Calculated properties

- N2O adsorbed on Ru(0001) precovered with 7.9 CO per nm², 1.02 nm² cell: rev-vdW-DF2 net Bader charge on the adsorbate -1.09 e, work function change on adsorption 0.18 eV, highest harmonic wavenumber of the adsorbate 880 cm-1
- CO adsorbed on Ni/Si-terminated NiSi(111) precovered with 5.2 Si per nm², 1.16 nm² cell: rev-vdW-DF2 net Bader charge on the adsorbate -0.18 e, work function change on adsorption 0.03 eV, highest harmonic wavenumber of the adsorbate 2007 cm-1